Calculated properties

With r2SCAN, we obtain for the Σ3 (111)[1-10] symmetric tilt CSL boundary in CsCl-type NiAl with Al substituted by Zn (one solute per 0.57 nm² of boundary area) (remark: not checked against measurements) an E_seg,min (from a substitutional site in bulk NiAl, negative if bound) of 0.01 eV.